We ran r2SCAN+rVV10 on an isolated slab with 8 metal-atom layers built from bulk ferroelectric Pca21 ZrO2 in the (011) orientation (polar c axis, F⁻ adsorption on the positive face and F-for-O substitution on the negative face, 1 of each per 38 Å² surface cell) (remark: not checked against measurements) and found that its longitudinal surface stress along the 5.27 Å edge of the surface cell (negative if compressive) is -0.18 N/m, its surface stress perpendicular to the 5.27 Å cell edge (tensile positive) is 3.62 N/m and its shear surface stress along the 5.27 Å cell edge (absolute value) is 0.01 N/m.